Calculated properties

An isolated 0.66 nm thick (100) slab of CoSi in No. 198 (film of 12 atomic layers, two mixed Co/Si surfaces cut 0.87 Å above the underlying Co/Si layer, top surface covered with an ordered chlorine adlayer of 5.2 atoms nm⁻²) was studied in DFT (r2SCAN) (remark: magnetic here, unlike the bulk, perhaps spuriously), where its relaxed interlayer distance between layers 1 and 2 from the top equals 0.030 Å, its relaxed interlayer distance between layers 2 and 3 from the top equals 0.742 Å and its relaxed interlayer distance between layers 3 and 4 from the top equals 0.172 Å.

Within DFT (r2SCAN), an isolated 3.9 nm thick (100) slab of PtAl in No. 198 (32-atomic-layer slab, Al/Pt termination on both sides, each cut 0.92 Å above the adjacent Al/Pt layer) is found to have a relaxed interlayer distance between layers 1 and 2 from the top of 0.731 Å, a relaxed interlayer distance between layers 2 and 3 from the top of 1.617 Å and a relaxed interlayer distance between layers 3 and 4 from the top of 0.859 Å.

A free-standing 3.15 nm thick (100) film of OsAl in Pm-3m (21 atomic layers, both faces Al-terminated) was studied in DFT (r2SCAN), where its relaxed interlayer distance between layers 1 and 2 from the top equals 1.256 Å, its relaxed interlayer distance between layers 2 and 3 from the top equals 1.557 Å and its relaxed interlayer distance between layers 3 and 4 from the top equals 1.499 Å.